When O5 Ta2 (C2, No. 5) is calculated with DFT-r2SCAN, the refractive indices for light polarised (along b) is 2.190, the refractive indices for light polarised (at θ = 72° from z and φ = 180° from x) is 2.296 and the refractive indices for light polarised (at θ = 18° from z and φ = 0° from x) is 2.531. In the lab, O5 Ta2 (phase not stated) shows a refractive index of 2.28 (at 400 nm).
When CaGeN2 (I-42d) is calculated with DFT-r2SCAN, the refractive indices for light polarised (across c) is 2.301 and the refractive indices for light polarised (along c) is 2.230.
We ran DFT-r2SCAN on In1 P1 S3 Se1 (P1, No. 1) and found that its refractive indices for light polarised (at θ = 64° from z and φ = −130° from x) is 2.330, its refractive indices for light polarised (at θ = 79° from z and φ = 135° from x) is 2.353 and its refractive indices for light polarised (at θ = 29° from z and φ = 23° from x) is 2.435.
When Ag1 Ba2 Cu1 F2 S2 (P-4m2, No. 115) is calculated with DFT-r2SCAN, the refractive indices for light polarised (across c) is 2.286 and the refractive indices for light polarised (along c) is 2.008.
We ran DFT-r2SCAN on La2 O7 Ti2 (P21, No. 4) and found that its refractive indices for light polarised (at θ = 1° from z and φ = 180° from x) is 2.206, its refractive indices for light polarised (along b) is 2.296 and its refractive indices for light polarised (along a) is 2.316.
We ran DFT-r2SCAN on ordered Mg0.125Zn0.875O (P3m1, No. 156) and found that its refractive indices for light polarised (across c) is 2.010 and its refractive indices for light polarised (along c) is 2.023.
We ran DFT-r2SCAN on Al1 Ca1 La1 O4 (I4mm, No. 107) and found that its refractive indices for light polarised (across c) is 1.988 and its refractive indices for light polarised (along c) is 2.010.
We ran DFT-r2SCAN on As2 Ba4 O1 (I4mm, No. 107) and found that its refractive indices for light polarised (across c) is 2.783 and its refractive indices for light polarised (along c) is 2.728.
When CsVO2(SeO3) (P21) is calculated with DFT-r2SCAN, the refractive indices for light polarised (along b) is 1.743, the refractive indices for light polarised (at θ = 80° from z and φ = 180° from x) is 1.746 and the refractive indices for light polarised (at θ = 10° from z and φ = 0° from x) is 1.804.
When Ga2TeS2 (I41md) is calculated with r²SCAN and r²SCAN+rVV10, the refractive indices for light polarised (across c) is 2.477 and the refractive indices for light polarised (along c) is 2.402.
When F7 Si1 Y1 (P21, No. 4) is calculated with DFT-r2SCAN, the refractive indices for light polarised (at θ = 58° from z and φ = 180° from x) is 1.446, the refractive indices for light polarised (along b) is 1.448 and the refractive indices for light polarised (at θ = 32° from z and φ = 0° from x) is 1.458.
We ran DFT-r2SCAN on Ag3 S1 Se3 V1 (R3m, No. 160) and found that its refractive indices for light polarised (across c) is 2.450 and its refractive indices for light polarised (along c) is 2.503.